Relaxed structures from a DFT study of interstitial C near the interface of SiO2 on 4H-SiC(1-100)

They can include metastable forms and reference structures, such as a clean host or a free molecule. Learned potentials proposed many of the starting structures, and made any amorphous part.

A periodic cell (C161H8O138Si224, charge +2), relaxed in HSE06:
531
Lattice="12.3112 10.0772 0 -12.3112 10.0772 0 -0.1149 0.7693 25.09" pbc="T T T"
Si -4.682 5.168 0.195
Si 4.533 5.279 0.184
C -4.54 7.073 0.209
C 7.769 7.072 0.209
C -7.698 7.193 0.169
C 4.612 7.192 0.165
H -9.268 10.027 0.188
H 3.039 10.028 0.188
Si -4.682 15.245 0.197
Si 4.533 15.357 0.186
Si 1.484 5.291 0.325
C 1.495 7.18 0.253
Si 1.485 15.37 0.325
C 1.497 17.26 0.253
Si -1.559 5.144 0.367
C -1.563 7.036 0.381
Si -1.557 15.221 0.366
C -1.564 17.113 0.379
Si 3.033 2.784 1.132
C -3.156 4.541 1.143
Si -9.248 7.761 1.141
Si -6.138 7.771 1.064
Si 3.062 7.761 1.138
Si 6.171 7.771 1.061
Si 6.1 12.769 1.149
Si 3.031 12.863 1.131
C -3.155 14.618 1.142
C -6.231 14.654 1.063
C 6.08 14.655 1.063
Si -0.012 2.648 1.17
Si -3.122 2.697 1.24
C -0.006 4.534 1.187
C 3.04 4.677 1.195
Si -3.091 7.756 1.211
Si -0.025 7.758 1.195
Si 9.219 7.757 1.209
C -9.262 9.629 1.212
C -0.071 9.636 1.211
C 3.047 9.629 1.212
C -6.137 9.654 1.177
C -3.113 9.652 1.199
C 6.172 9.655 1.174
C 9.197 9.652 1.197
Si -0.01 12.724 1.17
Si -6.209 12.769 1.151
Si -3.121 12.773 1.242
C -0.005 14.611 1.186
C 3.039 14.755 1.197
Si -0.025 17.836 1.193
C -0.071 19.715 1.21
C 1.534 2.086 2.04
Si -10.807 10.27 2.049
Si -7.712 10.279 2.03
Si 4.597 10.28 2.03
C -7.755 12.178 2.014
C 1.533 12.163 2.044
C 4.554 12.179 2.014
C -1.563 2.08 2.084
Si -4.64 10.266 2.102
Si -1.582 10.262 2.108
Si 1.504 10.271 2.053
Si 7.668 10.267 2.099
Si 10.728 10.263 2.105
C -4.674 12.162 2.082
C -1.562 12.156 2.084
C 7.636 12.163 2.078
Si -6.197 5.217 2.88
Si -3.128 5.211 2.923
Si 6.114 5.217 2.877
C -6.157 7.116 2.865
C 3.057 7.138 2.928
C 6.152 7.116 2.861
Si -3.126 15.288 2.921
C 3.059 17.214 2.93
Si -0.025 5.2 2.954
Si 3.048 5.251 2.953
C -3.099 7.107 2.962
C -0.022 7.1 2.955
Si -0.023 15.277 2.953
Si 3.049 15.327 2.956
C -3.099 17.184 2.959
C -0.021 17.177 2.952
Si -1.566 2.704 3.839
Si 1.516 2.707 3.816
C -4.664 4.594 3.81
C -1.58 4.59 3.825
C 1.514 4.596 3.848
C 4.589 4.599 3.809
Si -4.643 7.734 3.818
Si -1.559 7.73 3.843
Si 1.516 7.747 3.829
Si 7.666 7.735 3.812
Si -7.702 7.751 3.786
Si 4.607 7.753 3.783
C -10.808 9.633 3.829
C -7.712 9.639 3.813
C 1.502 9.635 3.834
C 4.597 9.641 3.813
Si -7.738 12.787 3.799
Si -4.656 12.782 3.835
Si -1.564 12.78 3.838
Si 1.515 12.783 3.823
Si 4.572 12.787 3.801
Si 7.652 12.784 3.832
C -4.663 14.67 3.806
C -1.579 14.667 3.822
C 4.589 14.677 3.813
Si -1.559 17.808 3.838
Si 1.517 17.822 3.827
C -4.638 9.623 3.86
C -1.57 9.619 3.866
C 7.67 9.623 3.855
C 10.739 9.62 3.862
C 1.514 14.672 3.851
Si -0.028 0.184 4.721
C -0.024 2.081 4.717
Si -9.261 10.259 4.696
Si -6.184 10.263 4.709
Si -3.102 10.257 4.737
Si -0.029 10.261 4.73
Si 3.049 10.262 4.702
Si 6.125 10.265 4.708
Si 9.205 10.259 4.732
C -9.266 12.156 4.701
C -6.199 12.156 4.699
C -3.105 12.154 4.72
C -0.029 12.158 4.723
C 3.045 12.157 4.707
C 6.113 12.158 4.694
C 9.201 12.156 4.718
Si -4.652 5.226 5.587
Si -1.573 5.225 5.597
Si 1.504 5.228 5.613
Si 4.59 5.229 5.576
C -7.711 7.123 5.578
C -4.64 7.118 5.6
C -1.562 7.114 5.62
C 1.511 7.121 5.616
C 4.598 7.124 5.574
C 7.668 7.117 5.592
Si -4.649 15.303 5.579
Si -1.571 15.302 5.593
Si 1.506 15.301 5.619
Si 4.589 15.303 5.584
C -1.563 17.192 5.613
C 1.512 17.195 5.613
Si -0.034 2.708 6.482
C -3.106 4.595 6.486
C -0.041 4.596 6.504
C 3.052 4.595 6.489
Si -6.176 7.743 6.473
Si -3.1 7.741 6.494
Si -0.031 7.743 6.507
Si 3.059 7.744 6.477
Si 6.133 7.747 6.465
C -9.265 9.627 6.479
C -6.18 9.632 6.486
C -3.094 9.629 6.511
C -0.032 9.63 6.51
C 3.045 9.631 6.485
C 6.129 9.633 6.483
C 9.211 9.631 6.504
Si -9.273 12.783 6.46
Si -6.19 12.78 6.458
Si -3.096 12.782 6.482
Si -0.038 12.782 6.492
Si 3.04 12.781 6.472
Si 6.12 12.782 6.455
Si 9.203 12.784 6.482
C -6.19 14.667 6.46
C -3.104 14.671 6.479
C -0.046 14.671 6.504
C 3.052 14.672 6.499
C 6.12 14.669 6.468
Si -3.103 17.821 6.481
Si -0.03 17.817 6.498
Si 3.059 17.815 6.478
C -0.031 19.707 6.5
Si -7.726 10.256 7.345
C -7.739 12.152 7.331
C -4.639 12.154 7.339
C 4.585 12.155 7.329
C 7.66 12.157 7.349
C -1.566 2.087 7.385
C 1.503 2.078 7.366
Si -10.804 10.259 7.364
Si -4.636 10.26 7.363
Si -1.562 10.264 7.404
Si 1.505 10.261 7.379
Si 4.586 10.262 7.351
Si 7.669 10.266 7.362
Si 10.748 10.265 7.384
C -1.57 12.164 7.416
C 1.493 12.155 7.365
C -6.166 7.117 8.248
C 6.142 7.118 8.24
Si -6.186 15.306 8.211
Si -3.095 15.308 8.246
Si 6.12 15.3 8.23
Si -3.104 5.229 8.259
Si -0.051 5.228 8.279
Si 3.05 5.228 8.26
C -3.095 7.12 8.28
C -0.038 7.119 8.301
C 3.062 7.118 8.267
Si -0.052 15.299 8.281
Si 3.052 15.295 8.279
C -3.101 17.198 8.26
C -0.039 17.193 8.288
C 3.061 17.192 8.27
Si 1.491 2.701 9.123
C -4.655 4.594 9.095
C 1.495 4.586 9.146
C 4.608 4.593 9.143
Si -7.691 7.727 9.134
Si -4.633 7.743 9.149
Si 4.619 7.741 9.128
Si 7.675 7.755 9.131
C -7.721 9.617 9.118
C -4.626 9.63 9.142
C 4.593 9.618 9.121
C 7.678 9.636 9.139
Si -7.742 12.784 9.069
Si -4.629 12.788 9.084
Si 1.482 12.77 9.129
Si 4.588 12.779 9.076
Si 7.654 12.784 9.11
C -4.65 14.673 9.079
Si 1.513 17.814 9.143
Si -1.582 2.717 9.154
C -1.583 4.607 9.216
Si -1.578 7.749 9.199
Si 1.517 7.744 9.151
C -10.81 9.628 9.151
C -1.56 9.638 9.194
C 1.498 9.627 9.165
C 10.751 9.633 9.169
Si -1.567 12.788 9.204
C -1.591 14.68 9.22
C 1.485 14.662 9.152
C 4.606 14.67 9.167
Si -1.583 17.821 9.17
C -6.191 12.139 9.881
C 3.048 12.121 9.915
Si -9.256 10.227 9.994
Si 3.058 10.225 10.012
Si -6.179 10.25 9.966
Si 6.125 10.266 9.985
Si 9.212 10.273 10.033
C -9.278 12.129 9.988
C 6.105 12.146 9.954
C 9.189 12.155 10.008
C -0.031 2.088 10.065
Si -3.102 10.275 10.054
Si -0.025 10.264 10.097
C -3.143 12.16 10.064
C -0.022 12.17 10.12
Si -0.03 20.335 10.057
Si -4.661 5.229 10.837
Si -4.645 15.336 10.8
Si 1.496 5.233 10.9
Si 4.649 5.243 10.915
C -7.643 7.112 10.924
C -4.623 7.13 10.939
C 1.532 7.116 10.931
C 4.665 7.121 10.919
C 7.685 7.143 10.918
Si 1.481 15.305 10.913
C 1.517 17.202 10.927
Si -1.598 5.262 11.021
C -1.592 7.154 11.029
Si -1.592 15.333 11.02
Si 4.648 15.289 10.973
C -1.606 17.224 10.982
Si -6.214 12.78 11.558
Si 3.031 12.775 11.608
C 3.063 4.575 11.72
C -6.169 9.666 11.739
Si -9.225 12.803 11.692
Si 6.061 12.751 11.704
C 3.032 14.666 11.739
Si -0.111 2.759 11.805
C -3.188 4.561 11.784
Si -0.005 7.748 11.831
Si 3.115 7.693 11.779
Si -6.13 7.788 11.824
Si 6.181 7.812 11.813
C -9.23 9.573 11.78
C 3.073 9.563 11.802
C 6.136 9.678 11.754
C 9.22 9.694 11.829
Si -3.124 12.781 11.842
Si 9.188 12.76 11.77
C -3.207 14.641 11.784
C 6.21 14.624 11.848
C -6.105 14.66 11.794
Si -0.039 17.815 11.794
Si 3.114 17.75 11.76
C -0.021 4.625 11.917
Si -3.146 7.825 11.89
C -0.02 9.616 11.903
C -3.107 9.719 11.855
Si -0.02 12.829 11.927
C -0.051 14.726 11.929
Si -3.136 17.899 11.857
C -0.029 19.692 11.868
C -7.713 12.147 12.508
C 1.535 2.017 12.65
Si -7.696 10.252 12.619
C 4.511 12.169 12.587
C 7.599 12.195 12.628
C -1.583 2.078 12.688
Si -10.751 10.097 12.664
Si 1.569 10.227 12.7
Si -4.694 10.325 12.679
Si 4.591 10.281 12.651
Si 7.644 10.329 12.66
C 1.608 12.133 12.656
C -4.828 12.222 12.664
C -1.594 12.171 12.735
Si -1.553 10.293 12.806
Si 10.749 10.28 12.784
O -3.612 4.942 13.132
O 3.306 6.886 13.226
O -3.635 14.929 13.168
O 3.277 17.004 13.22
O 0.062 7.043 13.321
O -0.081 17.179 13.301
Si 3.112 5.285 13.409
O 6.408 7.475 13.438
Si 2.984 15.41 13.443
O -5.939 7.519 13.458
O -3.357 7.584 13.52
Si 7.155 14.521 13.509
Si -5.221 14.695 13.464
O -3.337 17.616 13.485
Si 0.184 5.451 13.623
Si 0.077 15.583 13.617
H -1.64 2.498 13.701
H -1.62 12.55 13.765
O 2.118 12.612 13.93
O 7.322 12.91 13.863
O -5.482 12.997 13.889
C 1.434 2.276 13.955
H -7.678 9.864 14.042
O 1.69 5.049 14.143
H 4.643 9.828 14.055
Si 3.759 12.859 14.123
Si -7.389 12.971 14.053
O 4.294 4.405 14.166
O -10.573 9.681 14.206
O -4.742 9.741 14.194
O 1.73 9.737 14.232
O 7.618 9.712 14.169
O 1.56 15.335 14.184
Si -4.674 8.106 14.348
Si 7.673 8.091 14.328
O 3.998 14.484 14.312
O -1.505 9.833 14.374
O 10.849 9.85 14.36
O -5.684 5.121 14.835
O -0.803 5.051 14.826
O -0.928 15.17 14.807
O -5.604 15.288 14.878
O 1.278 2.413 15.069
O -7.887 12.217 15.356
O 4.192 12.173 15.489
O 2.785 7.764 15.741
Si 1.753 9.025 15.679
O 2.8 17.786 15.749
Si 1.774 19.038 15.67
O -4.671 7.844 15.937
O 7.678 7.828 15.923
Si -1.132 9.426 15.907
Si -1.108 19.509 15.896
O 0.229 8.54 15.959
O 0.242 18.599 15.95
Si -0.921 4.682 16.405
O 5.075 6.468 16.434
Si -0.97 14.767 16.377
Si 6.135 15.228 16.373
Si -6.176 15.335 16.403
O -1.253 3.103 16.492
O -7.21 6.398 16.467
O -1.292 13.184 16.459
O -2.364 8.688 16.608
O -2.349 18.793 16.596
O -9.989 10.1 16.693
Si -8.302 7.506 16.835
Si 3.98 7.579 16.834
O 2.272 10.112 16.77
O -0.803 10.713 16.799
O 11.572 10.713 16.782
Si -8.068 12.927 16.837
Si 4.201 12.936 16.92
O -6.819 13.928 16.881
O 2.948 3.783 17.011
O -7.662 9.01 17.041
O 5.504 13.863 16.957
O -2.135 5.468 17.096
O 4.62 9.069 17.079
O 2.964 13.96 17.092
O 0.454 15.018 17.138
O -2.188 15.537 17.085
O 0.506 4.915 17.167
O -4.829 5.246 17.202
Si 8.521 8.377 17.246
Si -3.808 8.361 17.254
O -4.891 15.389 17.309
Si -0.602 2.031 17.516
Si -0.606 12.126 17.477
Si -8.682 10.136 17.669
Si 3.586 10.18 17.731
O 0.944 12.516 17.695
O 0.937 2.418 17.828
O -8.077 11.636 17.8
Si 1.541 14.016 17.839
Si 1.578 3.902 17.867
O 4.172 11.675 17.936
Si -3.484 5.528 18
O -4.53 9.643 17.982
O 7.788 9.653 17.969
Si -3.49 15.634 18.038
O 3.269 7.138 18.218
O 3.279 17.202 18.227
O -3.636 7.133 18.328
O -3.603 17.245 18.34
O -1.316 2.105 18.944
O -1.258 12.236 18.939
O -3.412 4.369 19.142
O -9.081 9.626 19.145
O 3.209 9.62 19.199
O -3.414 14.458 19.16
O 1.92 4.338 19.377
O 1.818 14.412 19.374
Si -4.285 10.217 19.52
Si 8.023 10.219 19.514
Si 3.351 8.042 19.567
Si -8.959 8.052 19.559
O -2.717 9.798 19.641
O 9.589 9.793 19.642
O -4.415 11.88 19.785
O 7.903 11.877 19.794
O 4.83 7.786 20.145
O -7.487 7.813 20.158
Si -3.747 13.341 20.328
Si 8.567 13.344 20.322
O -0.601 8.18 20.363
O -0.608 18.267 20.364
Si -1.03 2.178 20.541
O 2.098 7.644 20.471
O -5.293 9.335 20.487
O 7.012 9.33 20.474
Si -1.021 12.259 20.542
O 2.086 17.761 20.455
Si -1.628 9.39 20.762
Si -1.639 19.47 20.769
Si 1.249 4.348 20.858
Si 1.22 14.435 20.876
O 0.221 3.105 20.951
O 0.436 5.748 21.019
O 0.2 13.19 21.021
O 0.428 15.847 21.042
O -2.392 2.832 21.106
Si 0.63 7.359 21.07
Si -6.196 8.089 21.086
Si 6.114 8.083 21.077
O -0.772 10.741 21.053
O 11.526 10.744 21.073
O -2.4 12.886 21.1
Si 0.627 17.455 21.072
O -5.378 6.696 21.253
O 6.937 6.693 21.252
O -4.528 14.274 21.436
O 7.786 14.282 21.426
O 2.445 4.142 21.958
O -2.616 8.983 21.964
O 9.682 8.982 21.966
O 2.443 14.237 21.951
Si -4.511 5.662 22.17
Si -4.512 15.736 22.173
O -3.073 6.439 22.36
O -3.073 16.511 22.364
O -6.82 8.359 22.543
O 5.484 8.358 22.531
O 0.638 7.884 22.585
O 0.639 17.982 22.584
Si -2.929 7.898 23.084
O -9.37 8.981 23.141
O 2.936 8.976 23.139
Si -2.933 17.971 23.086
Si 2.747 4.507 23.506
Si 2.746 14.59 23.502
Si -7.834 8.939 23.633
Si 4.474 8.937 23.626
O -4.993 5.475 23.72
Si 1.407 8.789 23.659
O -11.544 10.305 23.706
O 0.76 10.295 23.702
O -4.997 15.551 23.722
Si 1.412 18.875 23.663
O 4.094 5.419 23.769
O -7.341 10.5 23.762
O 4.969 10.497 23.758
O 4.094 15.5 23.769
O 1.461 5.416 23.92
O -4.3 8.243 23.929
O 8.006 8.24 23.928
O -1.817 10.947 23.917
O 10.494 10.947 23.916
O -4.66 10.978 23.883
O 7.649 10.979 23.882
O 1.461 15.5 23.919
H -1.624 5.498 24.046
H -1.622 15.574 24.045
O -1.657 8.115 24.068
O -1.66 18.192 24.067
Si -0.328 1.037 24.583
O 2.863 3.262 24.58
Si -0.328 11.111 24.583
Si -6.134 11.197 24.574
Si 6.175 11.197 24.571
Si -3.239 11.285 24.623
Si 9.071 11.285 24.621
O 2.859 13.345 24.578
O -0.091 2.653 24.785
O -0.088 12.726 24.786
O -6.346 12.804 24.766
O 5.962 12.804 24.764
O -3.229 12.904 24.834
O 9.084 12.905 24.833
